Simulation summary

Within r2SCAN+SOC, gold at the ruthenium position (next to 6 Ru and 8 V) in V₂Ru₃Zn in P4/mmm (1 out of 12) is found to have a density of states within about 0.4 eV of the Fermi level of 0.603 states/eV per atom. Germanium at the carbon position (site 3 of 3) in Ta₆C₃N in R3 (1 out of 12) was studied in HISS, where its density of states within about 0.4 eV of the Fermi level equals 0.298 states/eV per atom. Within HSE06, Hf₅CuPb₃ in P6₃/mcm is found to have a density of states within about 0.4 eV of the Fermi level of 0.596 states/eV per atom. Rh₃Pt₅ in I4/mmm was studied in HSE06, where its density of states within about 0.4 eV of the Fermi level equals 1.190 states/eV per atom. Within PBEsol, SrAl in Cmcm is found to have a density of states within about 0.4 eV of the Fermi level of 0.739 states/eV per atom. Within SG4, phosphorus at the nitrogen position in Zr₅Ge₃N in P6₃/mcm (1 out of 4) is found to have a density of states within about 0.4 eV of the Fermi level of 0.465 states/eV per atom. Arsenic at the selenium position (site 7 of 8) in TaMo₃Se₈ in Pm (doped with 12.5% arsenic) was studied in vdW-DF3-opt1 (remark: doubtful: the average over energy may be far from the value at the Fermi level itself, and can even change the other way), where its density of states within about 0.4 eV of the Fermi level equals 0.423 states/eV per atom. Molybdenum at the manganese position in MnAl in Pm-3m (1 out of 16) was studied in v2-sregTM (remark: doubtful: the run may have ended in a false, metastable or unconverged electronic or spin state), where its density of states within about 0.4 eV of the Fermi level equals 0.763 states/eV per atom, its spin polarisation near the Fermi level equals -32.33 %, its net spin moment of the cell equals 40.62 μB and its largest spin moment on one atom equals 2.836 μB. Within LAK, mercury at the indium position in Cu₃In in P6₃/mmc (1 out of 6) is found to have a density of states within about 0.4 eV of the Fermi level of 0.304 states/eV per atom. A neutral missing copper atom in Ag₃Cu in P4/mmm (periodic cell with 32 atoms) was studied in r²SCAN (remark: doubtful), where its density of states within about 0.4 eV of the Fermi level equals 0.291 states/eV per atom. Within r²SCAN, boron at the nitrogen position in Sr₃MnN₃ in P6₃/m (1 out of 12) is found to have a density of states within about 0.4 eV of the Fermi level of 0.319 states/eV per atom, a spin polarisation near the Fermi level of 73.68 %, a net spin moment of the cell of 5.999 μB and a largest spin moment on one atom of 1.557 μB. Pd₅CuSn₂ in Pbam was studied in r²SCAN, where its density of states within about 0.4 eV of the Fermi level equals 0.355 states/eV per atom.